Simulation summary

Crystal & Symmetry & Case & Functional & Remark & Result \\
\hline
orthorhombic rhodium monogermanide (001) surface & - & 9.7 Å film & PBE & - & DOS within ~0.2 eV of E$_F$ 0.532 states/eV per atom \\
ordered Hg$_{0.5}$Zn$_{0.5}$Se (11-20) surface & R3m & 8.5 Å film & PBE+D3(BJ) & doubtful: it includes the strain energy of another functional's geometry & γ$_{surf}$ 0.3 J/m2 \\